Simulation summary

| Crystal | Space group | Method | Remark | Mixing energy relative to Ga2Al2P3As and In2Al2P3As in the Amm2 structure [meV/atom] |
|---|---|---|---|---|
| InGaAl2P3As | Ima2 | PBEsol | doubtful: it includes the strain energy of another functional's geometry | 6.840 |